Computed values

We ran PBEsol on Ga2Ni2Ge(11-20) surface [No. 164] (no spin) and found that its work function is 4.68 eV. When Co2Fe7Lu3(10-11) surface [No. 166] is calculated with r2SCAN, the work function is 3.28 eV. When Co3Mn2Si(100) surface [No. 65] is calculated with r2SCAN, the work function is 4.53 eV. We ran r2SCAN on the (310) surface of Tb3Cu2Ge4 [C2/m] and found that its work function is 3.84 eV.